First-principles data

Formula & Space group & System & Theory & Remark & Result & experimental value \\
\hline
Li2SiO3 & Cmc21 & -1.6% biaxial strain in the (100) plane & PBE & - & mean electronic relative permittivity 2.725; long-wavelength refractive index (mean over directions) 1.651 & unstrained Li2SiO3 (Cmc21): refractive index = 1.584 (at 589 nm, least principal value) \\
B2 LiAg & - & - & PW91 & - & density of states within about 0.2 eV of the Fermi level 0.296 states/eV per atom & - \\
Al2NAs & P3m1 & on the lattice of Al2NP & PBE & - & density of states within about 0.2 eV of the Fermi level 0.102 states/eV per atom; shear modulus (Hill average) 42.95 GPa; Young's modulus (Hill average) 115.8 GPa; elastic constant C11 177.9 GPa; elastic constant C12 98.07 GPa; elastic constant C13 88.17 GPa & - \\
ordered CuS0.5Se0.5 & P-6m2, hexagonal & - & PBEsol & doubtful: it includes the strain energy of another functional's geometry & formation energy -0.13 eV per atom & - \\
ZrNb2N3 & P-3m1 & - & optB88-vdW & - & volume 11.2 Å³ per atom & - \\
TiVGe2Si2 & F222, orthorhombic & - & PBE & - & density of states within about 0.2 eV of the Fermi level 0.361 states/eV per atom & - \\
MgPtAgGa & F-43m, cubic & external pressure of 2 GPa & PBEsol & - & lattice constant a 6.301 Å; density 10.54 g/cm³; mean distance to the nearest neighbour 2.728 Å; shortest distance from Pt to its first shell of neighbours 2.728 Å; longest distance from Pt to its first shell of neighbours 2.728 Å; change in volume -1.517 % & - \\
BST50 & Amm2, orthorhombic & biaxially strained by +3% in the (001) plane & rigid-ion Morse (force field) & doubtful & volume 12.8 Å³ per atom & - \\
Hg2PbSe2Te & Immm & - & PBEsol & - & density of states within about 0.2 eV of the Fermi level 0.328 states/eV per atom & - \\
HfSnS4 & P-4m2 & - & PBEsol & - & density 5.641 g/cm³; mean distance to the nearest neighbour 2.500 Å; lattice constant a 4.327 Å; lattice constant c 6.689 Å; mean distance from the Sn site to its 4 nearest neighbours 2.540 Å & - \\
cubic gallium phosphide & - & shear strain of +1.5% between the [110] and [001] directions & PBE+D3(BJ) & - & lowest optical phonon at the zone centre (negative if imaginary) 356.8 cm⁻¹ & - \\
ordered Sn0.5Ge0.5O2 & Cmmm, orthorhombic & biaxially strained by +2% in the (001) plane & r2SCAN & - & calculated band gap 1.52 eV & - \\